Calculated properties

DFT (r2SCAN) gives the arsenic vacancy with an added fluorine atom near the interface of Al<sub>2</sub>O<sub>3</sub> deposited on cation-terminated In<sub>0.5</sub>Ga<sub>0.5</sub>As(001) (4.9 Å into the In0.5Ga0.5As from interface 1, the upper cation-terminated (001) face of In0.5Ga0.5As against Al2O3) (remark: one site in one model; includes a wider rearrangement of the stack; the same calculation in HSE06 missed its lab check) a +2/0 trap level above the In<sub>0.5</sub>Ga<sub>0.5</sub>As valence band edge of 0.16 eV.